First-principles data

A sheet of ZnO was studied in HSE06@PBE, where its ionisation energy equals 5.54 eV.

Within PET-OMAD-S (machine-learned potential), Ti₄NbN₅ [C2/m, No. 12] is found to have a wavenumber of the lowest-lying optical phonon at the Brillouin zone centre (negative if imaginary) of 100.5 cm^-1.